compound; system; functional; remark; result
amorphous In-Zn oxide (In:Zn = 2:1); O atom (bonded to 2 In and 2 Zn at 1.97 to 2.17 Å), defect-free, quenched sample 5; r2SCAN with semicore states; "such values missed their lab check; a learned potential made the glass"; quadrupole coupling C_Q of ¹⁷O -0.99 MHz
amorphous Ga-Zn mixed oxide with a molar Ga-to-Zn ratio of 5:1; "O atom (bonded to 3 Ga; 3.64 Å from the defect) at interstitial H (charge -1; as a hydroxyl; nearest metals Ga at 2.4 Å, Ga at 2.5 Å, Ga at 2.6 Å, Ga at 3.1 Å and Ga at 3.2 Å)"; r²SCAN; "such values missed their lab check; a learned potential made the glass; metals trap two of the electrons; includes a lasting rearrangement of the glass"; "quadrupole coupling C_Q of ¹⁷O 7.05 MHz; field-gradient asymmetry η 0.18"
amorphous Ga-Zn mixed oxide with a molar Ga-to-Zn ratio of 1:5; "O atom (bonded to 4 Zn; 3.91 Å from the defect) at interstitial H (charge +1; as a hydroxyl; nearest metals Zn at 2.5 Å, Zn at 2.5 Å, Ga at 2.7 Å, Zn at 2.9 Å and Zn at 3.3 Å)"; LAK on r2SCAN geometries; "such values missed their lab check; a learned potential made the glass"; quadrupole coupling C_Q of ¹⁷O 2.20 MHz
a-InGaZnO₄ obtained at a quenching rate of 3 K ps⁻¹; "O atom (bonded to 1 In and 2 Ga; 3.35 Å from the defect) at an O vacancy (charge +2; the missing O was bonded to 1 In, 1 Ga and 1 Zn; nearest metals In at 2.1 Å, Ga at 2.4 Å, Zn at 2.7 Å, Ga at 3.6 Å and Ga at 3.7 Å)"; LAK on r2SCAN geometries; "such values missed their lab check; a learned potential made the glass; includes a lasting rearrangement of the glass"; quadrupole coupling C_Q of ¹⁷O 4.48 MHz
amorphous In-Ga-Zn oxide (In:Ga:Zn = 3:2:1); "O atom (bonded to 2 In and 1 Ga; 3.16 Å from the defect) at an O vacancy holding one H (charge +1; as H on metal; the missing O was bonded to 3 In and 1 Ga; nearest metals In at 2.1 Å, In at 2.3 Å, In at 2.3 Å, Ga at 2.4 Å and Ga at 3.7 Å)"; HSE06 on r2SCAN geometries; "such values missed their lab check; a learned potential made the glass"; quadrupole coupling C_Q of ¹⁷O 5.26 MHz
amorphous In-Zn oxide (In:Zn = 1:5); "O atom (bonded to 4 Zn; 3.81 Å from the defect) at interstitial H (charge +1; as a hydroxyl; nearest metals Zn at 2.4 Å, Zn at 2.5 Å, Zn at 2.5 Å, Zn at 2.6 Å and In at 2.7 Å)"; HSE06 on r2SCAN geometries; "such values missed their lab check; a learned potential made the glass"; quadrupole coupling C_Q of ¹⁷O 2.88 MHz
amorphous In-Ga-Zn oxide (In:Ga:Zn = 1:4:1); "O atom (bonded to 1 In, 2 Ga and 1 Zn; 2.41 Å from the defect) at an O vacancy holding one H (charge +1; as H on metal; the missing O was bonded to 1 In, 1 Ga and 1 Zn; nearest metals Ga at 2.1 Å, Zn at 2.1 Å, In at 2.7 Å, Ga at 2.7 Å and Zn at 3.1 Å)"; r²SCAN; "such values missed their lab check; a learned potential made the glass"; "quadrupole coupling C_Q of ¹⁷O -1.49 MHz; field-gradient asymmetry η 0.68"
amorphous mixed oxide of indium, gallium and zinc in the atomic proportions 2:1:3; "O atom (bonded to 1 Ga and 3 Zn; 2.23 Å from the defect) at an O vacancy (charge +2; the missing O was bonded to 1 In and 3 Zn; nearest metals Zn at 1.9 Å, Zn at 2.1 Å, In at 2.5 Å, Zn at 2.6 Å and Zn at 3.1 Å)"; r²SCAN; "such values missed their lab check; a learned potential made the glass"; "quadrupole coupling C_Q of ¹⁷O -2.45 MHz; field-gradient asymmetry η 0.80"
amorphous In-Ga mixed oxide with a molar In-to-Ga ratio of 1:1; "O atom (bonded to 2 In and 2 Ga; 3.32 Å from the defect) at an O vacancy holding one H (charge +1; as H on metal; the missing O was bonded to 1 In and 2 Ga; nearest metals Ga at 1.6 Å, In at 2.1 Å, Ga at 2.1 Å, In at 3.5 Å and Ga at 3.7 Å)"; LAK on r2SCAN geometries; "such values missed their lab check; a learned potential made the glass; the sign means little, as η is near 1"; quadrupole coupling C_Q of ¹⁷O -2.43 MHz
amorphous In-Zn mixed oxide with a molar In-to-Zn ratio of 1:3; "O atom (bonded to 2 In and 2 Zn; 2.90 Å from the defect) at an O vacancy holding one H (charge -1; as H on metal; the missing O was bonded to 1 In and 3 Zn; nearest metals In at 1.5 Å, Zn at 1.8 Å, Zn at 1.9 Å, Zn at 2.2 Å and In at 3.3 Å)"; HSE06 on r2SCAN geometries; "such values missed their lab check; a learned potential made the glass; it may ionize in a larger cell; metals trap two of the electrons, and in HSE06 such forms are almost never as stable as charge +1"; quadrupole coupling C_Q of ¹⁷O 1.66 MHz
amorphous In-Zn mixed oxide with a molar In-to-Zn ratio of 1:2; "O atom (bonded to 3 In and 1 Zn; 3.92 Å from the defect) at an O vacancy (charge +2; the missing O was bonded to 4 Zn; nearest metals Zn at 2.0 Å, Zn at 2.1 Å, Zn at 2.3 Å, Zn at 2.5 Å and Zn at 3.5 Å)"; LAK on r2SCAN geometries; "such values missed their lab check; a learned potential made the glass; includes a lasting rearrangement of the glass"; quadrupole coupling C_Q of ¹⁷O 1.63 MHz
amorphous In-Ga mixed oxide with a molar In-to-Ga ratio of 2:1; "O atom (bonded to 2 In and 1 Ga; 3.95 Å from the defect) at an O vacancy holding two H (charge 0; as two H on metals; the missing O was bonded to 1 In and 2 Ga; nearest metals Ga at 2.0 Å, Ga at 2.1 Å, In at 2.4 Å, In at 2.9 Å and Ga at 3.6 Å)"; r²SCAN; "such values missed their lab check; a learned potential made the glass"; "quadrupole coupling C_Q of ¹⁷O 5.07 MHz; field-gradient asymmetry η 0.45"
amorphous mixed oxide of indium, gallium and zinc in the atomic proportions 2:3:1; "O atom (bonded to 2 In and 1 Ga; 3.00 Å from the defect) at an O vacancy holding one H (charge +1; as H on metal; the missing O was bonded to 3 In; nearest metals In at 2.0 Å, In at 2.1 Å, In at 2.4 Å, Ga at 3.1 Å and Zn at 3.3 Å)"; r²SCAN; "such values missed their lab check; a learned potential made the glass"; "quadrupole coupling C_Q of ¹⁷O 6.37 MHz; field-gradient asymmetry η 0.17"
Ga₂O₃ (amorphous); O atom (bonded to 3 Ga at 1.86 to 1.98 Å), undefected host, quenched structure no. 5; LAK on r2SCAN geometries; "such values missed their lab check; a learned potential made the glass"; quadrupole coupling C_Q of ¹⁷O 5.01 MHz
In₂O₃ (amorphous); O atom (bonded to 4 In at 2.14 to 2.33 Å), undefected host, quenched structure no. 5; LAK on r2SCAN geometries; "such values missed their lab check; a learned potential made the glass"; quadrupole coupling C_Q of ¹⁷O -1.74 MHz
amorphous mixed oxide of indium, gallium and zinc in the atomic proportions 3:1:2; "O atom (bonded to 4 In; 3.90 Å from the defect) at an O vacancy with one H 3.6 Å away (charge -1; as H on metal; the missing O was bonded to 3 In and 1 Ga; the metals nearest to the vacant site are Zn at 1.5 Å, Ga at 1.6 Å, In at 2.5 Å, Zn at 2.8 Å and Zn at 3.5 Å)"; HSE06 on r2SCAN geometries; "such values missed their lab check; a learned potential made the glass; it may ionize in a larger cell; metals trap two of the electrons, and in HSE06 such forms are almost never as stable as charge +1"; quadrupole coupling C_Q of ¹⁷O 5.13 MHz
amorphous Ga-Zn oxide (Ga:Zn = 2:1); "O atom (bonded to 2 Ga and 1 Zn; 3.50 Å from the defect) at interstitial H (charge +1; as a hydroxyl; nearest metals Zn at 2.3 Å, Ga at 2.4 Å, Ga at 2.9 Å, Zn at 3.0 Å and Ga at 3.1 Å)"; r²SCAN; "such values missed their lab check; a learned potential made the glass; includes a lasting rearrangement of the glass"; "quadrupole coupling C_Q of ¹⁷O 5.87 MHz; field-gradient asymmetry η 0.62"
amorphous In-Ga mixed oxide with a molar In-to-Ga ratio of 1:2; O atom (bonded to 1 In and 2 Ga at 1.83 to 2.10 Å), undefected host, quenched structure no. 4; r2SCAN with semicore states; "such values missed their lab check; a learned potential made the glass"; quadrupole coupling C_Q of ¹⁷O 5.92 MHz
amorphous mixed oxide of indium, gallium and zinc in the atomic proportions 1:1:4; "O atom (bonded to 3 In and 2 Zn; to 2 In and 2 Zn without the defect; 2.57 Å from the defect) at an O vacancy holding one H (charge -1; as H on metal; the missing O was bonded to 1 In and 2 Zn; nearest metals Zn at 1.6 Å, Zn at 1.8 Å, In at 1.8 Å, Zn at 2.8 Å and In at 2.9 Å)"; r²SCAN; "such values missed their lab check; a learned potential made the glass; metals trap two of the electrons, and in HSE06 such forms are almost never as stable as charge +1"; "quadrupole coupling C_Q of ¹⁷O 1.55 MHz; field-gradient asymmetry η 0.78"
amorphous In-Ga mixed oxide with a molar In-to-Ga ratio of 1:5; "O atom (bonded to 1 In and 2 Ga; 2.29 Å from the defect) at interstitial H (charge -1; as a hydroxyl; nearest metals Ga at 2.4 Å, Ga at 2.7 Å, In at 2.7 Å, Ga at 2.8 Å and In at 3.2 Å)"; LAK on r2SCAN geometries; "such values missed their lab check; a learned potential made the glass; it may ionize in a larger cell; metals trap two of the electrons, and in HSE06 such forms are almost never as stable as charge +1"; quadrupole coupling C_Q of ¹⁷O 4.31 MHz
amorphous mixed oxide of indium, gallium and zinc in the atomic proportions 2:1:1; "O atom (neighbours Zn at 1.93 Å (which has 4 O), In at 2.14 Å (5 O), In at 2.16 Å (6 O), In at 2.47 Å (5 O); 2.23 Å from the defect) at an O vacancy holding one H (charge -1; as H on metal; the missing O was bonded to 3 In and 1 Zn; nearest metals In at 1.8 Å, In at 2.1 Å, Zn at 2.2 Å, In at 2.3 Å and Ga at 3.2 Å)"; r²SCAN; "such values missed their lab check; a learned potential made the glass; it may ionize in a larger cell; metals trap two of the electrons, and in HSE06 such forms are almost never as stable as charge +1"; "quadrupole coupling C_Q of ¹⁷O -3.46 MHz; field-gradient asymmetry η 0.80"
amorphous mixed oxide of indium, gallium and zinc in the atomic proportions 2:1:2; "O atom (bonded to 1 In and 3 Zn; 3.05 Å from the defect) at interstitial H (charge +1; as a hydroxyl; nearest metals Zn at 2.3 Å, Ga at 2.5 Å, Zn at 2.5 Å, In at 2.7 Å and Ga at 2.9 Å)"; LAK on r2SCAN geometries; "such values missed their lab check; a learned potential made the glass"; quadrupole coupling C_Q of ¹⁷O 2.73 MHz
amorphous mixed oxide of indium, gallium and zinc in the atomic proportions 1:3:6; "O atom (bonded to 2 Ga and 2 Zn; 2.55 Å from the defect) at an O vacancy holding two H (charge 0; as two H on metals; the missing O was bonded to 2 Ga and 1 Zn; nearest metals Ga at 1.8 Å, Ga at 1.9 Å, Zn at 2.5 Å, Ga at 2.6 Å and Zn at 3.2 Å)"; r²SCAN; "such values missed their lab check; a learned potential made the glass"; "quadrupole coupling C_Q of ¹⁷O 2.24 MHz; field-gradient asymmetry η 0.75"
amorphous Ga-Zn mixed oxide with a molar Ga-to-Zn ratio of 1:1; "O atom (bonded to 2 Ga and 2 Zn; 3.12 Å from the defect) at interstitial H (charge -1; as H on metal; nearest metals Zn at 1.6 Å, Zn at 2.2 Å, Zn at 2.4 Å, Zn at 2.8 Å and Ga at 2.8 Å)"; HSE06 on r2SCAN geometries; "such values missed their lab check; a learned potential made the glass; usually not the lowest form at this charge; includes a lasting rearrangement of the glass"; quadrupole coupling C_Q of ¹⁷O -3.55 MHz